{"compound": "CuScAsCl", "space_group": "R3m", "system": "sheet, 3 layers", "method": "r2SCAN", "mean density of states in a window of roughly ±0.2 eV centred on EF [states/eV per atom]": 0.867}
{"compound": "fluorite-type platinum dialuminide", "system": "(1 1 0) surface plane, 6.3 Å film", "method": "r2SCAN", "surface energy per unit area [J/m²]": 1.54}